Calculated properties

## dimerized Si(100)-(2×1) surface saturated with one H atom per dimer atom, reaction Si-H* + Hf(MeCp)2Me2 → Si-Hf(MeCp)2Me* + CH4 (Hf(MeCp)2Me2 = dimethylbis(methylcyclopentadienyl)hafnium), surface cell area 1.18 nm²
HSE06-D3(BJ)//r2SCAN+rVV10 results
remark: r2SCAN+rVV10 missed its lab check on barriers; crowded by its periodic images
activation barrier relative to the adsorbed state: 0.96 eV

## bare Cu(111), reaction Hf(OtBu)4 → Hf(OtBu)3* + OtBu* (Hf(OtBu)4 = tetrakis(tert-butoxo)hafnium), 1.48 nm² cell
r2SCAN+rVV10 results
remark: this method missed its lab check on barriers; crowded by its periodic images
activation barrier relative to the adsorbed state: 0.59 eV
TS energy relative to separated reactants: -1.03 eV

## dried a-SiO2 substrate with strained Si exposed at the surface and free OH at 1.4 groups/nm², reaction HfCl4 → HfCl3* + Cl* (opening one of the surface's Si-O bonds), surface cell area 1.45 nm²
ωB97M-V//r2SCAN+rVV10 results
remark: r2SCAN+rVV10 missed its lab check on barriers; a higher saddle may lie on the way; one patch of a glass that a learned potential made; the slab has a lower form
activation barrier relative to the adsorbed state: 0.23 eV
TS energy relative to separated reactants: -1.07 eV

## Si0.5Ge0.5(100), with OH on each dimer's Si and H on its Ge, on alternate sides of the row, reaction Ge-H* + SiMe3(NMe2) → Ge-SiMe3* + HNMe2 (SiMe3(NMe2) = (dimethylamino)trimethylsilane), surface cell area 1.22 nm²
optB88-vdW//r2SCAN+rVV10 results
remark: r2SCAN+rVV10 missed its lab check on barriers; one random arrangement of the alloy
activation barrier relative to the adsorbed state: 1.19 eV
TS energy relative to separated reactants: 0.20 eV